Within r²SCAN, an O atom (bonded to 3 In and 1 Zn; 3.50 Å from the defect) at interstitial H (charge -1; as H on metal; nearest metals Zn at 1.6 Å, Zn at 2.2 Å, Zn at 2.7 Å, In at 2.8 Å and Zn at 3.0 Å) in amorphous oxide of In and Zn in the atomic ratio 2:1 (remark: such values missed their lab check; a learned potential made the glass; usually not the lowest form at this charge; includes a lasting rearrangement of the glass; the sign means little, as η is near 1) is found to have a quadrupole coupling C_Q of ¹⁷O of 2.52 MHz and a field-gradient asymmetry η of 1. Within harmonic transition-state theory on optB88-vdW//rev-vdW-DF2, the surface reaction Al(CH₃)₃(ads) + RuF₅(ads) → Al(CH₃)₃F(ads) + RuF₄(ads) on Ru(0001) (remark: the same calculation in rev-vdW-DF2 missed its lab check on barriers; a bond is so stretched that an adsorbate may be little more than its pieces; a pose with a barely broken bond is lower; a lower path, on which other bonds change too, may exist; the barrier may be far too high, as the top wasn't joined to the reactant; no saddle, as the path falls straight to the products; further bonds break past the saddle) is found to have a log10 of the backward rate constant in s⁻¹ (300 °C, per site at unit coverages) of -7.0. Within PBEsol ΔSCF on r²SCAN+rVV10 geometries, a Hf atom (in C2H7Cl2HfN2; bonded to 2 N and 2 Cl, and to 2 O of the surface) of the adsorbed product of the step O-HfCl3* + Me2NNH2 → O-HfCl2(NHNMe2)* + HCl (earlier: HfCl4 binds at O-H and loses Cl as HCl) on (101)-oriented α-cristobalite SiO₂ with a single-silanol surface concentration of 4.9 × 10¹⁴ cm⁻² (θ = 0.61 nm⁻²) (remark: not checked against measurements; the product may have lower forms; less sure for a transition metal in a compound) is found to have a core-level Hf 4f7/2 binding-energy shift (relative to Hf bonded to 4 Cl in gaseous HfCl4) of -1.93 eV. Within ωB97M-V/SMD//B3LYP-D4, the second transition state in the aqueous cleavage of the Si-N bond of Si(OPO(OH)2)(OH)2-NHSiH3 (a cluster model of nitride in phosphoric acid) by F⁻ with NH4⁺ (3 further explicit waters, etchant at 1 mol/L, its parts already together, associative path; at this point: Si-N breaks) is found to have a Si-N Wiberg bond order (bond to the leaving group) of 0.07, an intrinsic atomic orbital charge on the central Si of 1.98 e and an intrinsic atomic orbital charge on the leaving N of -1.01 e. A substrate-free layer, 2.2 nm thick, parallel to the (111) plane of nickel (space group No. 225) (11-layer slab) was studied in GGA-PBEsol, where its relaxed interlayer spacing (layers 1 and 2 from the top) equals 1.974 Å, its relaxed interlayer spacing (layers 2 and 3 from the top) equals 1.997 Å and its relaxed interlayer spacing (layers 3 and 4 from the top) equals 2.001 Å. a MoSe₂-supported H-MoSTe layer (Te-Mo-S upward) in AbA BcB registry (stacking sequence read from the bottom up, capital letters denote anions, lattice-matched by strain) was studied in r²SCAN+rVV10 (remark: not checked against measurements), where its interlayer spacing between the facing atomic planes equals 3.504 Å, its electrostatic potential step (vacuum above minus below) equals -1431.1 mV, its interlayer shear mode of rigid layers equals 14.3 cm-1, its interlayer breathing mode of rigid layers equals 27.6 cm-1 and its electron transfer from the lower layer to the upper equals -3.59 ×10¹² cm⁻². interstitial Zn near the interface of amorphous HfO2 on amorphous In3GaZn2O8 (3.9 Å into the amorphous HfO2 from interface 2, bonded to 5 O at charge +2) was studied in HSE (remark: one site in one model), where its net spin moment (charge state +2) equals 0.00 μB, its length of the Zn atom's shortest bond, to O (charge state +2) equals 1.911 Å and its intrinsic atomic orbital (IAO) charge of the Zn atom (charge state +2) equals 1.53 e. An ordered monolayer of the carboxylic acid C5H10O2 (R-COOH → RCOO* + H*, R = butyl, H* on a surface anion) on bare tetragonal SrTiO3(001), TiO2-ended (packing density 3.3 molecules/nm², 1 per supercell) was studied in optB88-vdW on rev-vdW-DF2 geometries (remark: not checked against measurements), where its reaction energy per molecule (from the uncoated surface and the gas, negative if favourable) equals -2.79 eV. Within HSE, Re on Al's site in alpha-Al2O3 (space group R-3c) (net spin 1 μB at charge -3 and 0 μB at charge -4) (remark: one charge is never the lowest (negative U); an unsure charge correction; such values missed their lab check) is found to have a relaxation energy (charge -3, from the geometry of charge -4) of 1.32 eV, a Huang Rhys factor (charge -3, from the geometry of charge -4) of 35, an effective phonon energy (charge -3, along the -3/-4 configuration coordinate) of 29 meV, a relaxation energy (charge -4, from the geometry of charge -3) of 1.25 eV, a Huang Rhys factor (charge -4, from the geometry of charge -3) of 27 and an effective phonon energy (charge -4, along the -3/-4 configuration coordinate) of 37 meV. Within LAK ΔSCF on r²SCAN geometries, an O atom (neighbours Ga at 1.84 Å (which has 4 O), Zn at 1.91 Å (4 O), In at 2.13 Å (5 O), In at 2.51 Å (6 O); 2.54 Å from the defect) at an O vacancy with one H 2.5 Å away (charge -1; as H on metal; the missing O was bonded to 2 In and 1 Ga; the metals nearest to the vacant site are In at 1.4 Å, Ga at 1.6 Å, In at 2.2 Å, In at 3.2 Å and In at 3.5 Å) in amorphous mixed oxide of indium, gallium and zinc in the atomic proportions 10:1:1 (remark: not checked against measurements; a learned potential made the glass; metals trap two of the electrons, and in HSE06 such forms are almost never as stable as charge +1; without the cell's charged background, about 0.2 eV higher per unit of positive charge) is found to have a core-level O 1s binding-energy shift (relative to its element's mean in the defect-free film) of 0.20 eV. Within HSE, wurtzite ZnO with 8.33% Na and 8.33% B on the cation sublattice (fully relaxed Zn₄₀Na₄B₄O₄₈ supercell, one special quasi-random structure) (remark: the same calculation in r2SCAN+rVV10 missed its lab check) is found to have an optical permittivity perpendicular to c of 3.48 and an optical permittivity along c of 3.55. Within r²SCAN, (100) cleavage with He occupying interstitial sites on the fracture plane in copper (space group No. 225) (He areal density 3.92 nm⁻², i.e. 1 per 4 in-plane primitive cells, uncharged cell, interlayer spacing 1.79 Å at the cut) is found to have a traction (at a rigid opening of 2.2 Å) of 3.11 GPa. Within r²SCAN on HSE06 geometries, the Al-N pair (Al_Hf–N_O) in hafnium oxide (space group No. 29) (charge -1, spin 1/2, on the O site with 3 Hf at a mean 2.10 Å, about C1 symmetry, nucleus: O with 3 Hf at 2.04 to 2.14 Å, 2.88 Å from the atom with the most spin) (remark: the electron may be partly the host's own; in a test radical the isotropic part was over 25% off the all-electron value) is found to have an isotropic ¹⁷O hyperfine coupling a of -8.67 MHz and an axial ¹⁷O hyperfine coupling b (A∥ = a + 2b) of -3.49 MHz. Interstitial Al in ZrSiO4 (space group I41/amd) was studied in r²SCAN with HSE06 band edges (remark: a lower state may be missing; an unsure finite-size correction; the host's gap may be too narrow; the carriers probably lie mostly on the host's atoms), where its transition level above valence band (+3/+1) equals 4.79 eV and its transition level below conduction band (+3/+1) equals 1.66 eV. Ge substituting for Te (Ge_Te) in rhombohedral bismuth telluride (6c lattice site, coordination shell of 3 bismuth and 2 tellurium atoms, mean distance 3.36 Å, atoms exchanged with pure elemental reservoirs) was studied in HSE (remark: not checked against measurements), where its formation energy with Fermi level in mid gap equals 1.83 eV, its most stable charge with Fermi level in mid gap equals -2 e, its formation energy with Fermi level at valence band top (charge +4) equals 0.59 eV and its formation energy with Fermi level at valence band top (charge -2) equals 2.69 eV. An In atom (bonded to 6 O at 2.15 to 2.26 Å) in amorphous mixed oxide of indium, gallium and zinc in the atomic proportions 5:1:3 (non-defective cell, melt-quench realization 6) was studied in r²SCAN (remark: such values missed their lab check, which had only other elements; a learned potential made the glass; the sign means little, as η is near 1), where its quadrupole coupling C_Q of ¹¹⁵In equals -114 MHz and its field-gradient asymmetry η equals 0.93. Within r²SCAN, interstitial I in TiSi2 (space group Fddd) (most stable site, I takes a site of Si and pushes that atom out, I next to 5 Ti and 10 Si, host Si displaced off the lattice sites) is found to have a shortest I-Ti distance of 2.65 Å, a shortest I-Si distance of 2.79 Å and a distance of I from the nearest ideal Si site (a vacated one) of 0.13 Å. Within optB88-vdW//rev-vdW-DF2, dissociation of adsorbed Rh(acac)(CO)₂ into adsorbed Rh(acac)(CO) and CO on Rh(111) holding 15.9 Zn adatoms per nm² (1.57 nm² cell, acac: acetylacetonate) (remark: the same calculation in rev-vdW-DF2 missed its lab check on clean surfaces' barriers) is found to have an activation barrier from the adsorbed reactant of 0.79 eV and an energy of the transition state relative to the gas-phase reactant of -0.28 eV. Within r²SCAN, a Zn atom (bonded to 4 O; 3.07 Å from the defect) at an O vacancy (charge 0; the missing O was bonded to 1 In and 3 Zn; nearest metals In at 2.1 Å, Zn at 2.2 Å, Zn at 2.5 Å, Zn at 2.7 Å and Zn at 3.1 Å) in amorphous In-Zn oxide (In:Zn = 1:5) (remark: such values missed their lab check; a learned potential made the glass; it may ionize in a larger cell) is found to have a quadrupole coupling C_Q of ⁶⁷Zn of 28.1 MHz and a field-gradient asymmetry η of 0.64. V_As near the interface of coherently strained Al₀.₂₅Ga₀.₇₅As on GaAs(001) (7.8 Å from interface 2 on the Al₀.₂₅Ga₀.₇₅As side, at a site with 1 Al and 3 Ga nearest neighbours) was studied in TASK (remark: one site in one model; shallow levels aren't counted), where its stable charge with the Fermi level at the VBM of GaAs equals 1 e and its stable charge with the Fermi level at the CBM of GaAs equals -3 e. polar Pca2₁ Hf₀.₅Zr₀.₅O₂ with cation-site fractions of 6.25% La and 6.25% Ta ((001) film, +2% biaxial strain, one Hf₁₄Zr₁₄La₂Ta₂O₆₄ SQS, lowest-barrier unconstrained switching path found, 32 f.u.) was studied in LDA (remark: not checked against measurements; the path passes a structure below both polar states; its saddle is one of uniform reversal), where its switching barrier equals 19.2 meV per formula unit. An In atom (bonded to 6 O; 3.69 Å from the defect) at interstitial H (charge -1; as H on metal; nearest metals Ga at 1.6 Å, Zn at 2.2 Å, Zn at 2.6 Å, Ga at 3.1 Å and Ga at 3.2 Å) in amorphous mixed oxide of indium, gallium and zinc in the atomic proportions 1:2:1 was studied in HSE06 on r²SCAN geometries (remark: such values missed their lab check, which had only other elements; a learned potential made the glass; usually not the lowest form at this charge; includes a lasting rearrangement of the glass), where its quadrupole coupling C_Q of ¹¹⁵In equals -109 MHz. Within r²SCAN+rVV10 on rev-vdW-DF2 geometries, an ordered monolayer of the amine C6H7N (R-NH2 → RNH2*, R = phenyl) on W(110) (clean surface) (packing density 3.54 molecules/nm², 1 per supercell) (remark: not checked against measurements; a ring has leant over, and binds through its carbons) is found to have a reaction energy per molecule (from the uncoated surface and the gas, negative if favourable) of -1.83 eV. Within RPBE//r²SCAN+rVV10, the etch step (*N)2SiF2 + ClF3(g) → (*N)SiF3 + *N(ClF2) (ClF3 breaking the Si-N back bond; once the site has reacted with 1 HF) on amorphous Si3N4 with 4.3 F and 4.3 NH per nm² (at the Si that starts bonded to F at 1.58, F at 1.58, N at 1.72 and N at 1.74 Å, whose 1.72 Å bond breaks, 1.16 nm² cell) (remark: not checked against measurements; its edge-sharing tetrahedra may be unusually reactive; one patch of a glass that a learned potential made; one site of one small amorphous model; the surface is metastable, as it has a lower form) is found to have a reaction energy (from the separated reactants to the product) of -1.20 eV. Within DD-PBE0 on HSE06 geometries, Co on Sn's site in rutile SnO2 (space group P42/mnm) (charge 0, spin 1/2, about D2h symmetry, nucleus: Sn with 6 O at 2.06 to 2.07 Å, 5.85 Å from the atom with the most spin, mean of 4 alike) (remark: the isotropic part lacks core polarization) is found to have an isotropic ¹¹⁹Sn hyperfine coupling a of -3.25 MHz and an axial ¹¹⁹Sn hyperfine coupling b (A∥ = a + 2b) of -0.10 MHz. Within r²SCAN+rVV10, one Ar atom in InGaZnO₄ glass (at one cell's bottleneck, in a ring of 1 Ga, 2 In, 2 Zn and 5 O atoms, centred 1.79 Å from the nearest atom of the undisturbed glass, closest contact Ar to In 2.54 Å, at the transition state) (remark: a learned potential made the glass; bonds of the glass change; one of the path's saddles is unconfirmed, so the barrier may be too low; a lower path may be missing) is found to have a harmonic wavenumber of the guest with the glass held still (highest mode) of 270 cm-1 and a harmonic wavenumber of the guest with the glass held still (2nd highest mode) of 240 cm-1. A C atom (in C4H12HfN2; bonded to 3 H and N; one of 4 alike) of the adsorbed product of the step O-H* + O-Hf(NMe2)3* → (O)2Hf(NMe2)2* + HNMe2 (earlier: Hf(NMe2)4 binds at O-H and loses NMe2 as HNMe2) on hydroxylated monoclinic ZrO₂(1̄11) surface (4.5 bridging OH/nm²) (θ = 0.75 nm⁻²) was studied in HSE06 ΔSCF on r²SCAN+rVV10 geometries (remark: its lab check passed, but had no case like this; the product may have lower forms), where its core-level C 1s binding energy (from the vacuum level of the adsorbate-free surface, calibrated to one measured line) equals 290.07 eV. the reaction Zr(MeCp)2(CH3)* → Zr(MeCp)(CH3)* + (MeCp)* on Si-terminated ZrSi2(021) (axes c < a < b) was studied in r²SCAN+rVV10//rev-vdW-DF2 (remark: the same calculation in rev-vdW-DF2 missed its lab check; DFT didn't follow the whole path; further bonds break past the saddle), where its activation barrier from the adsorbed reactant equals 1.04 eV. Within HISS, one F atom replacing one O atom in a-Ga₂O₃ (O site, first coordination shell in the undefected structure: 3 Ga at 1.81, 1.87, 1.92 Å) (remark: a learned potential made the glass; not checked against measurements; one site in one model) is found to have a Fermi level, counted upwards from the conduction band minimum, at which the ion takes two electrons and parts into a neutral O vacancy and a distant ion (charge +1) of -0.33 eV. Within TASK, a Ga vacancy near the interface of SiO2 on GaN(1-100) (6.3 Å into the GaN from interface 1, at a site bonded to 4 N) (remark: one site in one model; the defect moves or rebonds away from this site; the same calculation in HSE06 missed its lab check) is found to have a transition level above valence band of GaN (+3/0) of 0.13 eV. Within ωB97M-V/C-PCM//B3LYP-D4, the aqueous cleavage of the Si-N bond of Si(OH)F2-NHSiH3 (a cluster model of silicon nitride) by HF2⁻ with NH4⁺ (3 further explicit waters, etchant at 1 mol/L, its parts already together, associative path) (remark: this method missed its lab check) is found to have a Gibbs energy of the reactant complex relative to the separated reactants (25 °C) of 15.2 kJ/mol, a Gibbs energy of the first transition state relative to the separated reactants (Si-F forms, 25 °C) of 30.6 kJ/mol, a Gibbs energy of the first intermediate relative to the separated reactants (adduct, 25 °C) of 6.3 kJ/mol, a Gibbs energy of the second transition state relative to the separated reactants (2 H transfers, 25 °C) of 26.4 kJ/mol, a Gibbs energy of the second intermediate relative to the separated reactants (adduct, 25 °C) of -3.7 kJ/mol and a Gibbs energy of the third transition state relative to the separated reactants (Si-O forms, 25 °C) of 18.8 kJ/mol. The Mg-F pair (Mg_Si–Fᵢ) in 4H-silicon carbide (space group No. 186) (Si(h) site, total magnetization 0 μ_B (q = -1) and 1 μ_B (q = -2), metastable structure at q = -1) was studied in r²SCAN (remark: a lower electronic state was found; one charge is never the lowest (negative U); one vibration describes it poorly; from an extrapolated curve; such values missed their lab check), where its Huang Rhys factor (charge -2, from the geometry of charge -1) equals 120.